Simulation summary

lithium- and vanadium-codoped wurtzite AlN, with 8.33% and 8.33% of cation sites occupied, respectively, zero external stress, random alloy modelled by one Al40Li4V4N48 SQS by r2SCAN+rVV10 -> mean dimensionless internal parameter, u 0.3882